Relaxed structures from a DFT study of an ordered monolayer of the alcohol C10H5F17O (R-OH → RO* + ½ H2, R = 1H,1H,2H,2H-perfluorodecyl) on bare Ag(111)

They can include metastable forms, forms that only their symmetry keeps from distorting, and reference structures, such as a clean host or a free molecule. Many lattices were held, and may come from another functional. Learned potentials proposed many of the starting structures, and made any amorphous part.

A slab (16 Ag, 10 C, 17 F, 4 H and 1 O atoms), relaxed in rev-vdW-DF2 with the first 8 atoms held:
48
Lattice="-5.7651 0 0 0 -4.9927 0 0 0 42" pbc="T T F"
Ag -2.882 -3.328 1
Ag 0 -3.328 1
Ag -4.324 -0.832 1
Ag -1.441 -0.832 1
Ag -4.324 -4.161 3.354
Ag -1.441 -4.161 3.354
Ag -2.883 -1.664 3.354
Ag 0 -1.664 3.354
Ag -2.884 -4.98 5.735
Ag -4.315 -2.48 5.71
Ag -1.452 -2.483 5.707
Ag -5.764 -0.009 5.742
Ag -2.885 -3.385 8.043
Ag -0.003 -3.31 8.018
Ag -4.389 -0.79 8.11
Ag -1.387 -0.794 8.095
O -2.875 -1.707 9.586
H -4.369 -3.354 10.967
C -2.787 -1.868 10.996
H -1.946 -2.545 11.24
H -4.911 -1.715 11.44
C -4.097 -2.451 11.543
H -2.586 -0.893 11.476
F -5.741 -4.392 12.978
C -3.952 -2.842 13
F -3.054 -3.892 13.11
F -0.431 -2.275 13.485
C -5.292 -3.288 13.667
F -3.439 -1.787 13.721
C -5.217 -3.629 15.198
F -1.267 -0.184 15.223
F -4.322 -4.647 15.355
F -1.711 -3.047 15.687
C -0.813 -4.058 15.859
F -4.76 -2.522 15.851
C -0.708 -4.366 17.401
F -2.529 -0.918 17.459
F -5.579 -0.389 17.578
F -2.971 -3.777 17.908
F -0.248 -3.25 18.037
C -2.065 -4.786 18.076
C -1.965 -0.088 19.614
F -3.831 -1.61 19.724
F -1.08 -1.104 19.822
F -4.219 -4.497 20.228
F -1.522 -3.964 20.261
C -3.313 -0.503 20.296
F -3.061 -0.768 21.598

A slab (16 Ag, 10 C, 17 F, 4 H and 1 O atoms), relaxed in rev-vdW-DF2 with the first 8 atoms held:
48
Lattice="2.8826 4.9927 0 -2.8826 4.9927 0 0 0 42" pbc="T T F"
Ag 0 1.664 1
Ag -1.441 4.161 1
Ag 1.441 4.161 1
Ag 0 6.657 1
Ag 0 3.329 3.354
Ag -1.441 5.825 3.354
Ag 1.441 5.825 3.354
Ag 0 8.321 3.354
Ag 0 0.002 5.728
Ag -1.43 2.498 5.684
Ag 1.432 2.5 5.687
Ag 0.001 4.982 5.68
Ag -1.48 4.177 8.037
Ag 0 6.656 7.969
Ag 0.005 1.609 8.078
Ag 1.484 4.187 8.053
O -0.003 3.355 9.578
C -0.081 3.546 10.985
H 0.855 7.572 10.986
H -0.369 4.593 11.202
H 0.908 3.369 11.446
H -0.708 1.56 11.64
C -1.111 2.586 11.602
F -2.25 4.204 12.901
C -1.487 3.049 12.996
F -0.59 6.752 13.196
F -0.348 3.368 13.704
F 1.337 5.844 13.845
C 0.603 6.999 13.84
C 0.301 7.4 15.325
F -0.256 8.646 15.345
F 0.946 1.742 15.702
F -0.406 5.139 15.717
F -1.402 2.436 16.005
C -0.668 6.426 16.08
C -0.535 6.516 17.651
F -2.487 5.153 17.767
F 0.457 5.658 18.029
F -0.183 7.777 18.017
F 0.223 2.273 18.418
C -1.853 6.163 18.421
F -1.045 4.475 19.896
C -1.602 5.719 19.901
F 1.973 4.814 20.265
F -0.733 6.6 20.484
C 0.011 0.649 20.809
F -0.541 1.866 20.995
F -2.506 5.148 22.015

A slab (16 Ag, 10 C, 17 F, 4 H and 1 O atoms), relaxed in rev-vdW-DF2 with the first 8 atoms held:
48
Lattice="-5.7651 0 0 0 -4.9927 0 0 0 42" pbc="T T F"
Ag -2.882 -3.328 1
Ag 0 -3.328 1
Ag -4.324 -0.832 1
Ag -1.441 -0.832 1
Ag -4.324 -4.161 3.354
Ag -1.441 -4.161 3.354
Ag -2.883 -1.664 3.354
Ag 0 -1.664 3.354
Ag -2.882 -4.977 5.729
Ag -4.314 -2.477 5.707
Ag -1.45 -2.479 5.705
Ag -5.762 -0.004 5.738
Ag -2.88 -3.382 8.035
Ag -5.763 -3.303 8.017
Ag -4.384 -0.781 8.099
Ag -1.376 -0.784 8.086
O -2.868 -1.692 9.561
H -4.349 -3.36 10.925
C -2.796 -1.843 10.973
H -1.945 -2.501 11.232
H -4.929 -1.732 11.392
C -4.1 -2.452 11.503
H -2.621 -0.862 11.45
F -5.717 -4.423 12.936
C -3.959 -2.841 12.961
F -3.051 -3.884 13.072
F -0.454 -2.313 13.425
C -5.296 -3.306 13.622
F -3.457 -1.782 13.681
C -5.223 -3.625 15.157
F -1.266 -0.189 15.175
F -4.31 -4.623 15.337
F -1.719 -3.061 15.674
C -0.813 -4.07 15.823
F -4.787 -2.499 15.79
C -0.688 -4.395 17.359
F -2.627 -0.799 17.399
F -5.609 -0.463 17.512
F -2.872 -3.67 18.015
F -0.153 -3.309 17.985
C -2.044 -4.755 18.068
F -1.265 -1.398 19.629
C -1.889 -0.188 19.572
F -4.058 -1.208 19.738
F -1.134 -4.261 20.241
C -3.235 -0.334 20.356
F -3.862 -4.137 20.48
F -2.955 -0.804 21.594

A slab (20 Ag, 10 C, 17 F, 4 H and 1 O atoms), relaxed in rev-vdW-DF2 with the first 10 atoms held:
52
Lattice="-7.2064 2.4964 0 0 -4.9927 0 0 0 42" pbc="T T F"
Ag -2.882 -3.328 1
Ag 0 -3.328 1
Ag -4.324 -0.832 1
Ag -1.441 -0.832 1
Ag -5.765 1.664 1
Ag -1.441 -4.161 3.354
Ag -5.765 -1.664 3.354
Ag -2.883 -1.664 3.354
Ag 0 -1.664 3.354
Ag -4.324 0.832 3.354
Ag -4.324 -2.524 5.705
Ag -1.453 -2.523 5.709
Ag -5.751 -0.041 5.714
Ag -2.886 -0.034 5.746
Ag -0.02 -0.043 5.71
Ag -2.892 -3.42 8.042
Ag -0.001 -3.367 8.034
Ag -5.772 1.63 8.048
Ag -4.411 -0.839 8.121
Ag -1.366 -0.839 8.118
O -2.902 -1.753 9.626
H -2.258 -3.982 10.707
F -0.273 -1.899 10.917
C -3.07 -2.009 11.012
H -4.129 -2.258 11.217
F -7.202 -1.544 11.435
C -2.219 -3.197 11.486
H -2.828 -1.103 11.599
C -0.745 -2.913 11.731
H -2.644 -3.633 12.405
F -5.733 1.362 12.766
C -0.419 -2.52 13.208
F -5.368 -0.785 13.191
F -1.181 -1.425 13.526
C -6.124 0.3 13.532
F -0.809 -3.565 14.006
F -3.99 -2.885 14.582
F -3.531 -0.036 14.927
C -5.824 0.645 15.041
C -4.316 1.008 15.326
F -6.595 1.708 15.408
F -6.159 -0.433 15.807
F -2.095 -2.284 16.333
F -1.719 0.563 16.786
C -3.988 1.328 16.831
C -2.477 -3.342 17.107
F -4.733 -2.587 17.215
F -4.334 0.255 17.6
C -2.134 -2.965 18.588
F -0.804 -2.726 18.66
F -2.793 -1.852 18.971
F -2.44 -3.972 19.434

A slab (20 Ag, 10 C, 17 F, 4 H and 1 O atoms), relaxed in rev-vdW-DF2 with the first 10 atoms held:
52
Lattice="-7.2064 2.4964 0 0 -4.9927 0 0 0 42" pbc="T T F"
Ag -2.882 -3.328 1
Ag 0 -3.328 1
Ag -4.324 -0.832 1
Ag -1.441 -0.832 1
Ag -5.765 1.664 1
Ag -1.441 -4.161 3.354
Ag -5.765 -1.664 3.354
Ag -2.883 -1.664 3.354
Ag 0 -1.664 3.354
Ag -4.324 0.832 3.354
Ag -4.338 -2.523 5.717
Ag -1.437 -2.536 5.707
Ag -5.781 -0.017 5.726
Ag -2.898 -0.036 5.693
Ag -7.204 2.471 5.732
Ag -2.889 -3.361 8.051
Ag -0.083 -3.394 8.108
Ag -4.282 -0.874 8.057
Ag -1.466 -0.87 8.056
Ag -5.767 1.691 8.096
O -5.779 -0.045 9.629
H -6.92 -1.934 11.039
H -4.516 -0.932 11.026
C -5.446 -0.333 10.981
F -1.246 -2.288 11.155
H -5.246 0.606 11.531
C -6.534 -1.14 11.702
C -0.487 -2.796 12.197
F -2.006 0.385 12.41
H -6.089 -1.63 12.582
F -3.432 -2.323 12.845
F -0.009 -1.707 12.905
C -1.444 -3.593 13.145
C -2.607 -2.8 13.831
F -0.666 -4.135 14.133
F -4.186 0.43 14.116
F -2.079 -1.748 14.518
C -3.483 -3.638 14.838
F -5.208 -1.985 14.828
C -4.498 -2.783 15.68
F -2.667 0.714 15.72
F -6.39 0.763 15.663
F -3.783 -2 16.535
C -5.527 1.374 16.524
F -6.949 -1.732 16.882
F -4.849 0.426 17.234
F -1.217 -1.521 17.408
C -6.363 -2.772 17.544
C -0.299 -1.053 18.279
F -5.534 -2.284 18.51
F -7.005 0.411 18.992
F -0.91 -0.195 19.128

A slab (20 Ag, 10 C, 17 F, 4 H and 1 O atoms), relaxed in rev-vdW-DF2 with the first 10 atoms held:
52
Lattice="-7.2064 2.4964 0 0 -4.9927 0 0 0 42" pbc="T T F"
Ag -2.882 -3.328 1
Ag 0 -3.328 1
Ag -4.324 -0.832 1
Ag -1.441 -0.832 1
Ag -5.765 1.664 1
Ag -1.441 -4.161 3.354
Ag -5.765 -1.664 3.354
Ag -2.883 -1.664 3.354
Ag 0 -1.664 3.354
Ag -4.324 0.832 3.354
Ag -4.329 -2.53 5.699
Ag -1.464 -2.518 5.721
Ag -5.768 -0.037 5.704
Ag -2.887 -0.028 5.737
Ag -0.027 -0.035 5.714
Ag -5.789 1.628 8.047
Ag -2.909 -3.444 8.063
Ag -0.017 -3.361 8.053
Ag -4.422 -0.846 8.056
Ag -1.372 -0.832 8.132
O -2.951 -1.745 9.587
C -3.366 -1.725 10.94
H -4.401 -2.114 11.027
F -0.214 -2.742 11.1
H -3.383 -0.683 11.316
H -2.466 -3.627 11.5
F -0.927 -0.759 11.79
C -2.497 -2.584 11.858
C -1.056 -2.116 12.009
H -2.969 -2.59 12.854
F -5.499 -0.704 13.046
F -5.791 1.485 13.186
C -0.508 -2.422 13.438
F -0.8 -3.73 13.718
C -6.187 0.281 13.697
F -1.196 -1.625 14.322
F -3.55 0.76 14.746
F -4.068 -1.366 15.146
C -5.819 0.25 15.234
C -4.311 -0.075 15.518
F -6.122 1.471 15.761
F -6.576 -0.695 15.86
F -1.588 0.477 16.515
F -2.176 -1.605 17.011
C -3.884 0.076 17.024
C -2.387 -0.291 17.308
F -4.083 1.367 17.418
F -4.68 -0.741 17.775
C -1.914 -0.079 18.785
F -0.628 -0.493 18.874
F -1.973 -3.771 19.14
F -2.665 -0.803 19.642

A slab (24 Ag, 10 C, 17 F, 4 H and 1 O atoms), relaxed in rev-vdW-DF2 with the first 12 atoms held:
56
Lattice="-1.4413 7.4891 0 -5.7651 0 0 0 0 42" pbc="T T F"
Ag -5.765 1.664 1
Ag -2.882 1.664 1
Ag -4.324 4.161 1
Ag -1.441 4.161 1
Ag -5.765 6.657 1
Ag -2.882 6.657 1
Ag -4.324 0.832 3.354
Ag -1.441 0.832 3.354
Ag -5.765 3.329 3.354
Ag -2.883 3.329 3.354
Ag -4.324 5.825 3.354
Ag -1.441 5.825 3.354
Ag -5.744 0.032 5.715
Ag -2.862 0.026 5.739
Ag -4.304 2.534 5.691
Ag -1.421 2.548 5.715
Ag -5.755 5.043 5.72
Ag -2.856 5.038 5.72
Ag -5.734 1.712 8.049
Ag -4.306 4.183 8.026
Ag -2.868 1.722 8.071
Ag -1.419 4.116 8.08
Ag -5.698 6.729 8.092
Ag -2.906 6.75 8.074
O -1.487 5.811 9.602
F -4.207 0.506 10.871
C -1.731 5.614 10.983
H -2.684 5.065 11.124
H -1.058 0.148 11.197
H -6.694 4.992 11.427
C -1.855 6.934 11.755
C -4.852 0.117 12.036
F -5.556 2.378 12.136
F -2.717 2.04 12.568
F -5.429 6.735 12.676
H -2.339 6.74 12.725
C -4.994 1.403 12.919
F -4.136 4.269 13.306
C -3.664 1.942 13.551
F -5.858 1.134 13.95
F -1.54 4.064 13.996
C -3.792 3.343 14.25
F -3.247 1.036 14.482
C -2.483 3.844 14.963
F -3.253 6.112 14.998
F -4.785 3.267 15.184
F -6.312 6.157 15.299
F -2.035 2.881 15.815
C -2.664 5.168 15.793
C -1.326 5.764 16.347
F -0.795 0.478 16.709
F -3.482 4.913 16.854
F -6.43 4.806 17.058
C -1.494 7.002 17.292
F -4.587 0.012 17.555
F -2.074 6.645 18.457

A slab (24 Ag, 10 C, 17 F, 4 H and 1 O atoms), relaxed in rev-vdW-DF2 with the first 12 atoms held:
56
Lattice="-8.6477 0 0 0 -4.9927 0 0 0 42" pbc="T T F"
Ag -5.765 -3.328 1
Ag -2.882 -3.328 1
Ag 0 -3.328 1
Ag -7.206 -0.832 1
Ag -4.324 -0.832 1
Ag -1.441 -0.832 1
Ag -7.206 -4.161 3.354
Ag -4.324 -4.161 3.354
Ag -1.441 -4.161 3.354
Ag -5.765 -1.664 3.354
Ag -2.883 -1.664 3.354
Ag 0 -1.664 3.354
Ag -5.767 -4.988 5.697
Ag -7.22 -2.505 5.718
Ag -4.311 -2.506 5.722
Ag -1.444 -2.501 5.742
Ag -2.879 -0.002 5.729
Ag -0.005 -0.007 5.72
Ag -8.564 -3.31 8.074
Ag -5.77 -3.327 8.082
Ag -2.973 -3.287 8.094
Ag -1.434 -0.912 8.07
Ag -7.178 -0.835 8.063
Ag -4.353 -0.827 8.051
O -1.447 -4.182 9.584
F -4.164 -4.706 10.907
C -1.225 -4.04 10.98
H -2.721 -2.466 11.061
H -0.302 -3.454 11.158
H -1.067 -0.04 11.443
C -2.369 -3.303 11.69
C -3.549 -4.187 12.037
F -5.142 -2.438 12.048
F -6.517 -4.807 12.346
H -1.999 -2.874 12.635
F -3.124 -0.281 12.779
C -4.642 -3.426 12.858
C -5.847 -4.265 13.409
F -7.42 -2.47 13.482
F -0.114 -4.851 13.852
F -4.012 -2.844 13.927
F -5.351 -0.276 14.189
C -6.877 -3.445 14.276
C -8.058 -4.292 14.883
F -0.972 -2.487 14.994
F -6.208 -2.865 15.311
F -2.314 -4.874 15.381
F -7.532 -0.291 15.656
C -0.418 -3.47 15.77
C -1.589 -4.31 16.388
F -3.159 -2.487 16.604
F -8.381 -2.896 16.8
F -1.066 -0.304 17.173
C -2.591 -3.504 17.285
F -3.567 -4.354 17.683
F -1.974 -3.014 18.38

A slab (24 Ag, 10 C, 17 F, 4 H and 1 O atoms), relaxed in rev-vdW-DF2 with the first 12 atoms held:
56
Lattice="-1.4413 7.4891 0 -5.7651 0 0 0 0 42" pbc="T T F"
Ag -5.765 1.664 1
Ag -2.882 1.664 1
Ag -4.324 4.161 1
Ag -1.441 4.161 1
Ag -5.765 6.657 1
Ag -2.882 6.657 1
Ag -4.324 0.832 3.354
Ag -1.441 0.832 3.354
Ag -5.765 3.329 3.354
Ag -2.883 3.329 3.354
Ag -4.324 5.825 3.354
Ag -1.441 5.825 3.354
Ag -5.754 0.045 5.725
Ag -2.852 0.039 5.72
Ag -4.301 2.519 5.738
Ag -1.418 2.525 5.708
Ag -5.743 5.024 5.691
Ag -2.859 5.043 5.722
Ag -1.404 4.203 8.05
Ag -5.737 6.679 8.015
Ag -5.684 1.747 8.09
Ag -2.89 1.747 8.066
Ag -4.3 4.212 8.084
Ag -2.864 6.611 8.103
O -1.406 0.879 9.609
F -6.843 6.185 10.833
C -1.544 1.087 11.007
H -2.5 1.605 11.223
H -3.648 6.529 11.302
H -0.732 1.74 11.374
C -3.001 7.267 11.806
C -1.634 6.648 12.018
F -5.587 4.201 12.187
F -5.069 0.09 12.523
F -2.535 4.504 12.478
H -3.429 7.464 12.802
C -1.684 5.441 13.012
C -6.095 4.726 13.344
F -4.188 2.492 13.731
F -1.215 2.575 13.849
F -5.221 5.658 13.824
F -2.224 5.902 14.184
C -6.21 3.563 14.401
C -4.835 2.944 14.844
F -3.083 0.511 15.068
F -5.809 0.818 15.391
F -4.088 3.925 15.43
F -1.063 4.029 15.522
C -4.955 1.764 15.879
C -3.596 1.057 16.209
F -2.715 1.978 16.696
F -5.969 6.419 16.85
F -5.465 2.261 17.043
C -5.126 7.391 17.262
F -3.89 6.858 17.405
F -4.098 0.364 18.461
